Simulation summary

When Cl on O's site next to Sc on Zr's site in monoclinic ZrO2 (space group P21/c) (in its lowest form at each charge) is calculated with DFT-r2SCAN (remark: not checked against measurements), the P_min (q = +2, EF at VBM), lowest principal value of the elastic dipole tensor Pij (P > 0 for expansion) is 5.1 eV, the intermediate principal value of the elastic dipole tensor (positive = expansive) for charge state +2, Fermi level at the VBM is 6.8 eV and the elastic dipole tensor, max. principal value (q = +2, EF at VBM, > 0 for expansion) is 12.2 eV.
We ran ωB97X-D3(BJ) on the reactant complex (RC) for MoI4 + HN(CH3)2 → Mo(N(CH3)2)I3 + HI (protolysis, gas phase) (spin triplet) and found that its H-I internuclear distance for the bond formed in going from reactants to products is 3.19 Å and its H–I Mayer BO (bond made in the reaction) is 0.00.
We ran rev-vdW-DF2 on the band of the antisymmetric Hf-Cl stretch of Cl bonded to Hf (one mode per cell) at the reacting site after the step Zn-O-H* + HfCl4 → Zn-O-HfCl3* + HCl (earlier: ZnMe2 binds at O-H and loses Me as CH4, then H2O replaces the grafted group's Me with OH, releasing CH4) on SiO2(101) (α-cristobalite, 4.9 single silanols/nm²) (A_cell = 1.6 nm²) (remark: the product may have lower forms) and found that its average length of the stretching bonds is 2.335 Å.
When an Al vacancy near the interface of SiO2 on polar Al0.25Ga0.75N surfaces (d = 5.9 Å from interface 1 on the Al0.25Ga0.75N side, metal-polar Al0.25Ga0.75N (0001) contacting SiO2, 4×N coordination) is calculated with DFT-HSE06 (remark: one site in one model; the defect moves or rebonds away from this site; not converged with the cell's size; a broken-symmetry spin state; this method missed its lab check), the effective Hubbard correlation energy U of the defect at charge +1 is -0.68 eV.